Simulation summary

Si3N4 (P63/m, #176), β-Si3N4 structure, equibiaxial tensile strain in the (10-10) plane, out-of-plane lattice relaxed / r2SCAN / average biaxial true stress at 12% equibiaxial strain 42.2 GPa / average biaxial true stress at 13% equibiaxial strain 44.0 GPa / average biaxial true stress at 13.5% equibiaxial strain 44.4 GPa
slab model of the monoclinic HfO2 (011) surface (P21/c, free-standing, 8 cation layers), adsorbate density 3 H2O/37 Å² on each face / r2SCAN+rVV10 (remark: not checked against measurements) / in-plane surface stress τ in the direction of the 5.09 Å cell vector (positive in tension) 0.19 N/m / transverse surface stress (90° to the 5.09 Å cell axis, tensile > 0) -0.11 N/m / magnitude of the shear component of the surface stress along the 5.09 Å axis 0.27 N/m
atomic Cl coadsorbed with 10.7 preadsorbed O atoms per nm² on Mo(110), 1.12 nm² surface supercell / optB88-vdW//rev-vdW-DF2 (remark: the same calculation in rev-vdW-DF2 missed its lab check on clean surfaces; the layer has a lower arrangement that the search missed) / adsorption energy E_ads (negative = bound) -3.94 eV / weakening of adsorption relative to the clean surface (positive if weaker) 0.43 eV
TiN(111), with a full layer of O in the places of the next N, and H on one O in three, reaction O-H* + SiMe3(NMe2) → O-SiMe3* + HNMe2 (first ligand exchange), surface cell area 0.93 nm² / r2SCAN+rVV10 (remark: not checked against measurements) / ΔE_ads before reaction (negative if bound) -1.21 eV / overall reaction energy, from separated reactants to separated products -0.77 eV / reaction energy for the lowest-energy site found, between separated reactants and separated products -0.92 eV / E_rxn with the gaseous product still adsorbed, relative to the separated reactants -1.32 eV / energy of desorption of the gaseous product 0.55 eV
SiH3I* dissociation to SiH2I* + H* on the Ti5Si3(0001) surface exposing both Si and Ti / rev-vdW-DF2 (remark: this method missed its lab check; the program warned about an electronic state; the barrier may be too low, as DFT didn't follow the whole path; it probably has a faster way to split) / TS energy vs. gas-phase reactant -2.50 eV
fragmentation of adsorbed CH2CHCHN(CH2)CH2 into CH2NCH2 and CH2CHCH adspecies on Si-terminated NiSi2(111) / r2SCAN+rVV10//rev-vdW-DF2 (remark: the same calculation in rev-vdW-DF2 missed its lab check) / barrier height from the adsorbed reactant to the transition state 1.51 eV
Pd5CdSe (P4/mmm, #123), geometry optimized at the r²SCAN level / PBEsol + Boltzmann transport with a constant mean free path (remark: not checked against measurements) / orbital contribution to the transverse MR ratio (3-axis avg., B·λ = 100 T·nm) 2.2 % / orbital contribution to the transverse MR ratio (3-axis avg., B·λ = 1000 T·nm) 52 % / ordinary (orbital) longitudinal magnetoresistance averaged over three axes at a field–mean-free-path product of 100 T nm 0.66 % / ordinary (orbital) longitudinal magnetoresistance averaged over three axes at a field–mean-free-path product of 1000 T nm 16 %
Si-I, Zn–Zn defect pair (Zn_Si–Zn_Si), charge +1, spin 1/2, about C2h symmetry, nucleus: Zn with 3 Si at 2.37 to 2.41 Å and 1 Zn at 2.77 Å, part of the defect, 2.37 Å from the atom with the most spin, mean of 2 alike / r2SCAN on HSE06 geometries (remark: probably depends on the cell's size; sensitive to the k-mesh; the isotropic part lacks core polarization) / ⁶⁷Zn isotropic hyperfine interaction A_iso -10.8 MHz / axial component (A∥ − A_iso)/2 of the ⁶⁷Zn hyperfine tensor 4.57 MHz
reaction CuI* + H* → Cu* + HI* on Al-terminated θ-CuAl2(001) / optB88-vdW//rev-vdW-DF2 (remark: this method puts whole depositions too far uphill; the surface itself rearranges) / reaction energy relative to isolated adsorbed species, without coadsorbate interactions 1.74 eV
amorphous indium gallium oxide with an atomic In:Ga ratio of 1:1, O atom (neighbours Ga at 1.86 Å (which has 4 O), In at 2.12 Å (5 O), In at 2.24 Å (6 O), In at 2.59 Å (6 O)), pristine, quenched model 2 / LAK ΔSCF on r2SCAN geometries (remark: not checked against measurements; a learned potential made the glass) / O 1s core-level binding energy shift relative to the O average in the defect-free film 0.13 eV
Ir(acac)2 → Ir(CH3C(O)CC(CH3)O)(acac) + H (all species adsorbed on Ir(211)), acac: acetylacetonate / rev-vdW-DF2 (remark: this method missed its lab check) / barrier height from the adsorbed reactant to the transition state 0.77 eV
gas-phase reaction Zr(OH)(OMe)3 → Zr(OMe)3 + OH / a collision-limit estimate on ωB97M-V//PBE0-D3(BJ) (remark: not checked against measurements) / log10 of an upper bound on the high-pressure rate constant in s⁻¹ at 200 °C -39.7 / log10 of an upper bound on the high-pressure rate constant in s⁻¹ at 300 °C -29.6 / log10 of an upper bound on the high-pressure rate constant in s⁻¹ at 400 °C -22.6
wurtzite ZnO alloyed with Mg at 50% of the cation sites, (0001) thin film, in-plane biaxial strain -3%, one Zn24Mg24O48 quasirandom supercell, homogeneous ferroelectric switching along the path through the planar h-BN-like configuration / HSE06 on r2SCAN+rVV10 geometries / calculated bandgap (at the transition state) 3.67 eV
P42/nmc-phase ZrO2 with 1.56% O-site vacancies left uncompensated, lattice-matched to the (001) plane of the polar phase at +2% biaxial strain, in its own lowest-energy orientation, Zr32O63 supercell / r2SCAN+rVV10 (remark: the tetragonal cell is distorted, and is tetragonal only on average) / ⟨Z*⟩ of Zr 5.16 e / ⟨Z*⟩ of O -2.62 e
electron ionization of gaseous Mo(CO)(NH3) with neutral loss of Mo(NH3) to leave CO⁺ and 2 free electrons / r2SCAN-D4//ωB97X-D3(BJ) (remark: not checked against measurements; a ground state's spin is unsure) / thermochemical onset at 0 K 15.40 eV
surface reaction CHCHCHCO(ads) + O(ads) → CCHCHCO(ads) + OH(ads) on Rh(111) / optB88-vdW//rev-vdW-DF2 (remark: the same calculation in rev-vdW-DF2 missed its lab check) / activation barrier from reactants adsorbed at infinite separation 1.33 eV
gas-phase dissociative electron attachment e⁻ + PMe2(SMe) → PMe(SMe)⁻ + CH3 / CCSD(T)//ωB97X-D3(BJ) (remark: not checked against measurements) / thermochemical onset at 0 K 1.75 eV
H substituting for one Al atom at a depth of 4.2 Å in Al/Ni-terminated NiAl(110), H sits at the side of the vacancy, whose formation is included / RPBE on rescaled rev-vdW-DF2 geometries (remark: the same calculation in rev-vdW-DF2 missed its lab check on pure metals) / substitution energy (H taken from gaseous ½ H2, Al returned to solid Al) 2.59 eV
underdense amorphous InGaZnO4 of density 4.75 g/cm³, O atom (bonded to 2 In and 1 Ga; 3.63 Å from the defect) at an O vacancy (charge +2; the missing O was bonded to 2 In and 1 Zn; nearest metals In at 2.5 Å, Zn at 2.6 Å, In at 2.7 Å, Ga at 3.3 Å and Ga at 3.6 Å) / HSE06 on r2SCAN geometries (remark: such values missed their lab check; a learned potential made the glass; the structure isn't a minimum in HSE06; includes a lasting rearrangement of the glass) / ¹⁷O NMR quadrupolar coupling parameter C_Q -6.07 MHz
decomposition of adsorbed CH2CO to adsorbed CH2 and adsorbed CO on the Ni(111) surface / RPBE//rev-vdW-DF2 / barrier height from the adsorbed reactant to the transition state 0.26 eV / TS energy vs. gas-phase reactant -0.14 eV
a-In–Ga–Zn–O with cation ratio In:Ga:Zn = 1:2:1, O atom (bonded to 2 Ga and 2 Zn at 1.89 to 2.32 Å), pristine, quenched model 4 / r2SCAN (remark: such values missed their lab check; a learned potential made the glass) / ¹⁷O NMR quadrupolar coupling parameter C_Q 2.95 MHz / asymmetry parameter η of the electric field gradient tensor 0.53
gas-phase reaction Fe(Me-amd)2 + H2O → Fe(OH)(Me-amd) + HMe-amd, Me-amd: N,N'-dimethylacetamidinato / PBE0-D3(BJ) (remark: not checked against measurements; a ground state's spin is unsure) / enthalpy of reaction at 298 K 32.9 kJ mol⁻¹ / ΔS_rxn at 298 K and 1 bar 34 J/(mol K)
α-Al2O3 (R-3c), Zn on Al's site, charge -1, no free-carrier scattering, averaged over directions / PBEsol (partly with r2SCAN force constants) + T-matrix and Boltzmann transport (remark: the same calculation in r2SCAN missed its lab check on dopants that give free carriers; the defect's scattering is probably a little low) / 300 K lattice thermal conductivity at a defect density of 1E17 cm-3 36.4 W m-1 K-1 / 300 K lattice thermal conductivity at a defect density of 1E18 cm-3 36.3 W m-1 K-1 / lattice thermal conductivity at 300 K for a defect concentration of 1 × 10¹⁹ cm⁻³ 35.3 W m-1 K-1 / lattice thermal conductivity at 300 K for a defect concentration of 1 × 10²⁰ cm⁻³ 29.3 W m-1 K-1 / lattice part of the thermal conductivity at 300 K with 1 × 10²¹ defects per cm³ 16.9 W m-1 K-1
ZrN (Fm-3m, #225), suspended (100)-oriented film, 1.37 nm in thickness,, at 300 K, for charge transport in the [001] direction in a slab of 6 atomic planes / r2SCAN (remark: not checked against measurements) / Sharvin conductance per width G_Sh/W at a Fermi-level offset of -0.2 eV 15.3 G₀/nm / Sharvin conductance per width G_Sh/W at a Fermi-level offset of -0.1 eV 15.0 G₀/nm / Sharvin conductance per width G_Sh/W at a Fermi-level offset of +0.1 eV 15.2 G₀/nm / Sharvin conductance per width G_Sh/W at a Fermi-level offset of +0.2 eV 16.0 G₀/nm
GaN in the NaCl (B1) structure containing 4.17% calcium and 4.17% hafnium on the metal sites, σ = 0, single SQS configuration, Ga44Ca2Hf2N48 / r2SCAN+rVV10 (remark: the same calculation in HSE06 missed its lab check) / calculated bandgap (counting any defect levels) 1.16 eV
amorphous form of In2O3, O atom (bonded to 3 In; 3.49 Å from the defect) at an O vacancy (charge 0; the missing O was bonded to 4 In; nearest metals In at 1.8 Å, In at 2.2 Å, In at 2.9 Å, In at 3.0 Å and In at 3.1 Å) / r2SCAN (remark: such values missed their lab check; a learned potential made the glass; it may ionize in a larger cell; includes a lasting rearrangement of the glass) / ¹⁷O NMR quadrupolar coupling parameter C_Q 5.25 MHz / asymmetry parameter η of the electric field gradient tensor 0.26
the reaction cymene* + O* → cyclo[C(CH(CH2)(CH3))CHCHC(CH3)CHCH]* + OH* on Ru(10-15), cymene: p-cymene / rev-vdW-DF2 / r(C···H) of the scissile bond in the transition structure 1.52 angstrom / d(H–O) at the transition state for the incipient bond 1.23 angstrom / abs(ν_imag) at the TS, rigid slab 1408 1/cm / net Bader charge of the adsorbate at the transition state -1.03 e / zero-point energy correction to the forward activation energy -0.17 eV
(0001)-oriented 4H-SiC whose topmost Si atoms each carry one chemisorbed H, MoOCl4 adsorbed, 0.98 nm² surface unit cell / rev-vdW-DF2//r2SCAN+rVV10 (remark: not checked against measurements; an electron probably moves on adsorption; on the hexagonally stacked one of this polytype's two terraces) / adsorption energy for molecular (undissociated) adsorption, negative if favourable -0.39 eV
PdGa (P213), r2SCAN structure / HSE06 / ρ₀ × λ, isotropic constant electron mean free path 15.9 ×10⁻¹⁶ Ω m²
the aqueous half-reaction [Cr(OH)2(H2O)4]⁺ + H⁺ + e⁻ ⇌ [Cr(OH)(H2O)4]⁺ + H2O / r2SCAN-D4/SMD//B3LYP-D4 with no outer waters (remark: the same calculation in ωB97M-V/SMD missed its lab check; the method's mean absolute error on like measurements is 0.26 V) / standard electrode potential relative to the standard hydrogen electrode (SHE) -0.64 V
4H-SiC:B (P63mc, 1.56% of Si sites, [B] = 7.6×10²⁰ cm⁻³), uncharged dopants in a regular array, each on a hexagonal site next to 4 carbon atoms, r2SCAN lattice as before doping, 3m symmetry at the dopant, SOC ignored / LAK on r2SCAN geometries (remark: not checked against measurements; another form is close in energy, and other methods may prefer it) / impurity potential seen by holes 0.14 eV from E_V at a crystal momentum transfer of 0.59 Å⁻¹ (rms matrix element × V_cell) 81 eV Å³
oxygen vacancy in amorphous gallium–zinc oxide (Ga:Zn atomic ratio 1:5), independent structural model 6 with 150 atoms / HISS + transition-state theory with r2SCAN prefactors (remark: a learned potential made the glass; not checked against measurements; corrected for the glass's own relaxation) / E_a from an Arrhenius fit of the defect diffusivity over 100–400 °C, charge state +2 1.42 eV / lg(D_0 / cm² s⁻¹), charge state +2, Arrhenius fit over 100–400 °C -0.8